HSE06 gives the tetragonal intermetallic BaCaLa (100) surface (P4/nmm, no. 129) (5.9 Å slab) (remark: doubtful: it includes the strain energy of another functional's geometry) a surface energy σ of 0.52 J m⁻².

r2SCAN gives the monoclinic Cu₂InAlS₂Se₂ (100) surface (C2, no. 5) (13.8 Å slab) a surface energy σ of 0.94 J m⁻².

PBEsol predicts that a (100) slab of tetragonal lanthanum hafnium arsenide (La₄HfAs₅) (I4, no. 79) (14.1 Å slab) has a surface energy σ of 0.97 J m⁻².

PBEsol predicts that the orthorhombic Sr₃SiO (100) surface (Pnma, no. 62) (3.5 Å slab) has a surface energy σ of 0.72 J m⁻².

optB86b-vdW gives the D022 WNi₃ (100) surface (5.3 Å slab) (remark: doubtful: it includes the strain energy of another functional's geometry) a surface energy σ of 3.13 J m⁻².

PBEsol predicts that a (010) slab of orthorhombic GaS (gallium monosulfide) (Pnnm, no. 58) (9.3 Å slab) has a surface energy σ of 1.05 J m⁻².

r2SCAN predicts that the hexagonal intermetallic RuCo₂Ni (112̄0) surface (P6̄m2, no. 187) (3.8 Å slab) has a surface energy σ of 2.52 J m⁻².

r2SCAN+D3(BJ)-ATM predicts that the (110) surface of HfAg4Zn5 (P4/mmm) (8.7 Å film) (remark: doubtful: it includes the strain energy of another functional's geometry) has a surface energy σ of 1.38 J m⁻².

PBEsol predicts that the tetragonal intermetallic ZrTi₄Fe₅ (110) surface (P4/mmm, no. 123) (4.2 Å slab) has a surface energy σ of 2.44 J m⁻².

rigid-ion Morse (force field) predicts that a (110) slab of monoclinic scandium zirconium oxide (Sc₂Zr₂O₇) (C2/m, no. 12) (15.8 Å slab) (remark: doubtful: the cells may differ in a second way, such as a distortion that only some of them made, so their differences needn't come from the stated change) has a surface energy σ of 0.03 J m⁻².

LDA gives the monoclinic BiTeS (110) surface (C2/m, no. 12) (8.2 Å slab) (remark: doubtful: it includes the strain energy of another functional's geometry) a surface energy σ of 0.35 J m⁻².

HISS gives a (010) slab of monoclinic yttrium niobium oxide (YNb₂O₆) (C2/m, no. 12) (5.7 Å slab) (remark: doubtful: it includes the strain energy of another functional's geometry) a surface energy σ of 1.04 J m⁻².

HSE06 gives a (001) slab of orthorhombic niobium tungsten boride (NbWB) (Cmcm, no. 63) (4.7 Å slab) (remark: doubtful: it includes the strain energy of another functional's geometry) a surface energy σ of 3.93 J m⁻².

LDA (VWN) predicts that the rhombohedral intermetallic Sc₄HfAl₂ (0001) surface (R3̄m, no. 166) (21.8 Å slab) (remark: doubtful: it includes the strain energy of another functional's geometry) has a surface energy σ of 1.35 J m⁻².

r2SCAN+rVV10 gives the tetragonal intermetallic PtNi₅ (101) surface (P4/mmm, no. 123) (12.5 Å slab) a surface energy σ of 2.48 J m⁻².

PET-MAD-S 1.6 (machine-learned potential) gives the tetragonal intermetallic Pt₅Ag (110) surface (P4/mmm, no. 123) (3.9 Å slab) a surface energy σ of 1.90 J m⁻².

PBEsol predicts that the (100) surface of Cs2SnCl3Br (I4mm) (11.0 Å film) has a surface energy σ of 0.10 J m⁻².

EAM (force field) gives the rhombohedral intermetallic Ni₂CuAl₂ (112̄0) surface (R3m, no. 160) (6.7 Å slab) a surface energy σ of 1.48 J m⁻².

PET-MAD-S 1.6 (machine-learned potential) predicts that the tetragonal intermetallic Sc₂Cu₂Sn (101) surface (P4/mbm, no. 127) (9.3 Å slab) has a surface energy σ of 1.55 J m⁻².

r2SCAN predicts that a (101̄1) slab of rhombohedral iron germanide (Fe₃Ge₂) (R3̄m, no. 166) (12.5 Å slab) (remark: doubtful) has a surface energy σ of 1.42 J m⁻².

MEAM (force field) predicts that the (110) surface of VPd (Pnma) (3.9 Å film) has a surface energy σ of 2.34 J m⁻².

HSE06 gives the (001) surface of NiBi2O6 (P42/mnm) (14.7 Å film) (remark: doubtful: it includes the strain energy of another functional's geometry) a surface energy σ of 1.55 J m⁻².

MACE-MPA-0 (machine-learned potential) gives the (100) surface of CaFeSn3 (I4mm) (7.1 Å film) (remark: doubtful: the cells may differ in a second way, such as a distortion that only some of them made, so their differences needn't come from the stated change) a surface energy σ of 0.59 J m⁻².

MACE-MPA-0 (machine-learned potential) predicts that the (10-10) surface of Ti6ZnAs2 (P-62m) (5.9 Å film) has a surface energy σ of 1.53 J m⁻².

PET-OMat-S (machine-learned potential) predicts that the tetragonal intermetallic CaCo₄Sn₆ (001) surface (I4̄2m, no. 121) (9.3 Å slab) has a surface energy σ of 0.88 J m⁻².

HSE06 gives the tetragonal intermetallic Ni₄AgAl₅ (110) surface (P4/mmm, no. 123) (6.1 Å slab) (remark: doubtful: it includes the strain energy of another functional's geometry) a surface energy σ of 1.55 J m⁻².

HSE06 gives the monoclinic Ga₄AlP₄Sb (010) surface (Cm, no. 8) (5.9 Å slab) a surface energy σ of 0.81 J m⁻².

PBEsol predicts that the (110) surface of RhCu5 (P4/mmm) (3.7 Å film) has a surface energy σ of 2.01 J m⁻².

r2SCAN predicts that the orthorhombic intermetallic MgNiIn (010) surface (Pnma, no. 62) (4.3 Å slab) has a surface energy σ of 0.94 J m⁻².

PET-OMat-S (machine-learned potential) predicts that the rocksalt thorium nitride (001) surface (Fm3̄m, no. 225) (7.7 Å slab) has a surface energy σ of 0.98 J m⁻².

PBEsol predicts that the monoclinic Ga₂Al₂PSb₃ (010) surface (Cm, no. 8) (10.5 Å slab) has a surface energy σ of 0.60 J m⁻².

PET-OMat-S (machine-learned potential) gives the orthorhombic Ag₂GeS₂Se (110) surface (Cmc2₁, no. 36) (18.0 Å slab) a surface energy σ of 0.21 J m⁻².